{"compound": "La2NiGeO6", "space_group": "P21/c, #14", "method": "r2SCAN+U", "me* [m_e]": 2.30}
{"compound": "MnFeTi(PO4)3", "space_group": "R3c, #161", "method": "r2SCAN+U shifted to the HSE06 gap", "direct absorption onset at α = 1 μm⁻¹ [eV]": 3.77, "calculated excess of the optical onset over the energy gap [eV]": 0.10, "direct absorption onset at α = 10 μm⁻¹ [eV]": 4.28, "direct absorption coefficient at 589 nm [per μm]": 0.00, "ideal solar cell efficiency for a 0.5 μm thick absorber with direct absorption only [%]": 0.4}
{"compound": "YPSe3S", "space_group": "P-1, #2", "method": "r2SCAN+rVV10 shifted to the HSE06 gap", "static refractive index n(0)": 2.49, "ε∞": 6.20, "refractive index at 589 nm": 2.67, "optical birefringence (λ → ∞)": 0.188, "Δn(589 nm)": 0.219, "direct absorption onset at α = 1 μm⁻¹ [eV]": 2.79}
{"compound": "Na3Ga3GeO8", "space_group": "R-3m, #166", "method": "r2SCAN shifted to the HSE06 gap", "no(589 nm)": 1.80, "nc(589 nm)": 1.72}